First-principles data

Sr2MgWO6 (space group I4/m)
functional: hybrid DFT (HSE06)
volume per atom: 12.3 A^3/atom

S1 Se2 Sr3 (space group Cc)
functional: r2SCAN+rVV10
κph,a (300 K, r2SCAN BTE): 2.46 W/m-K
r2SCAN lattice thermal conductivity κL in the b direction at room temperature from the phonon Boltzmann equation: 2.24 W/m-K
κL,c(300 K) from DFT (r2SCAN) + phonon BTE: 2.54 W/m-K
Λ at κ_cum/κL = 0.5 (r2SCAN phonon BTE, 300 K): 10.6 nm
Tr(κL)/3 of the isotopically pure material at room temperature (BTE, r2SCAN functional): 2.43 W/m-K
relative weight of four-phonon processes in the scattering of heat-conducting phonons at room temperature (r2SCAN Boltzmann transport): 9.2 %

ZrO2 (space group Pca21), (111) surface
functional: DFT (r2SCAN)
surface energy per unit area: 1.35 J/m2
experimental value: ZrO2 (monoclinic, P21/c): mean surface energy 3.4 J/m² (surface enthalpy, anhydrous surface, averaged over facets, calorimetry on nanoparticles)

As2O5 (space group P41212), (100) surface
functional: r2SCAN+rVV10
ionization energy: 9.35 eV

ordered ZnSe0.75S0.25 (space group R3m)
functional: AMSET without the carriers' screening of phonons (r2SCAN's bands fitted to HSE06's, with spin-orbit coupling)
AMSET-calculated hole mobility μh at 600 K: 15 cm2/V·s
p-type PF_max (AMSET, 600 K): 5.9 μW/(cm K²)
AMSET thermopower at 600 K for 10¹⁹ cm⁻³ hole doping: 357 uV/K
ZT_max (p-type, T = 600 K, κph assumed): 0.26
AMSET hole mobility along the second-best axis at 600 K: 21 cm2/V·s
1/τ_POP (holes, pure crystal, 600 K): 142.7 per ps

BaLa2O4 (space group Pnma)
functional: hybrid DFT (HSE06)
volume per atom: 17.9 A^3/atom

chalcopyrite CuAlS2 (space group I-42d)
functional: strained cells' levels (r2SCAN, without spin-orbit coupling)
conduction-band deformation potential: 4.0 eV

Bi3 S6 Y1 (space group R-3)
functional: r2SCAN+rVV10
ρ_calc: 5.50 g/cm³
cohesive energy: 3.89 eV per atom

Au4 In3 Pb3 (space group P3m1), (10-10) surface plane
functional: DFT (r2SCAN)
surface energy per unit area: 0.55 J/m2

ordered In0.75Ga0.25As (space group P-43m), (100) surface plane
functional: r2SCAN+rVV10
surface energy per unit area: 0.47 J/m2

Ca1 Mn1 O8 P2 Sr1 (space group P-1), (01-1) surface plane
functional: r2SCAN+U
surface energy per unit area: 0.45 J/m2

Cu3 P1 S2 Se2 (space group C2)
functional: DFT (r2SCAN)
ρ_calc: 4.92 g/cm³
formation energy ΔEcp relative to the most competing phases: 12 meV atom⁻¹
cohesive energy: 3.53 eV per atom

Ga1 Sb1
functional: r2SCAN+rVV10
magnetic moment: 0.00 μB per atom

orthorhombic Gd2TiO5
functional: r2SCAN+U
theoretical smallest direct band-gap energy Eg,dir: 4.07 eV

Li1 Mg3 Zn1 (space group Cmcm), (131) surface plane
functional: DFT (r2SCAN)
work function: 3.66 eV

Sr3Ag6Cd5 (space group Immm), (001) surface
functional: DFT (r2SCAN)
work function: 2.97 eV

Co1 Cu2 O5 Si1 (space group C2/m)
functional: r2SCAN+U
compression modulus: 126 GPa

Ge1 Sc5 Se5 (space group C2/m), (010) surface plane
functional: DFT (r2SCAN)
work function: 3.82 eV

Ge1 Mg1 P2 (space group I-42d)
functional: a thermal average over PBEsol's bands (fitted to HSE06's, with spin-orbit coupling)
m*h,cond (HSE06 bands): 0.478 m_0

Pr1 Zn5 (space group P6/mmm), gap: HSE06
functional: r2SCAN, with independent particles
thickness for OD 3 at 193 nm: 56 nm
193 nm refractive index (RI) of the film: 0.59
film extinction coefficient at 193 nm: 2.09

AgZn2BO4 (space group Pc)
functional: r2SCANh
theoretical energy gap: 2.09 eV

As1 Ni1 Zr2 (space group P21/m)
functional: r2SCAN+rVV10
theoretical energy gap: 0.00 eV

CuMn2(PO4)2 (space group P-1), temperature: 300
functional: Boltzmann equation in PET-OMat, on a structure that the potential relaxed and DFT didn't
remark: without scattering by spins
phononic thermal conductivity κph parallel to the crystallographic b axis at room temperature from the BTE with a machine learning potential (MLP): 6.32 W/m-K
lattice thermal conductivity along the c axis at room temperature (BTE, MLIP): 4.94 W/m-K

Ca2Cu3Ga6 (space group P-62m)
functional: r2SCAN-L
magnetic moment: 0.00 μB per atom